First-principles data

Sc2MnCdC (P4/mmm) | PBEsol+DMFT | long-time d-shell moment in the paramagnet (maximum over sites) 2.172 μB | max. instantaneous d moment 2.792 μB
Pt6PbAl (No. 123) | PET-OMat-S (machine-learned potential) | softest optical mode frequency at q = 0 (negative if unstable) 51.88 cm-1
Bi3InS2Te4 (No. 160) | r²SCAN+D3(BJ) | average electron effective mass 0.23 m_e
FePt2Ni (No. 123), +1% uniaxial strain along [100] | PBEsol (remark: doubtful) | Fermi-surface average of v_F 3.109 10⁵ m/s
Ta2Re (I4/mmm), on the lattice of Ta2Cr | HSE12 | K_0 335 GPa
Ag3AuIn8 (No. 72) | HSE06 | density of states within about 0.4 eV of the Fermi energy 0.316 states/eV per atom
Nb2Sn3S10 (No. 12), +4.5% shear strain between [010] and [100] | r²SCAN+D3(BJ) (remark: doubtful) | hole effective mass (harmonic mean over directions) 1.008 m_e
ordered RbCuS0.5Te0.5 (No. 38) | vdW-DF2 (remark: doubtful: it includes the strain energy of another functional's geometry) | E_form -0.80 eV per atom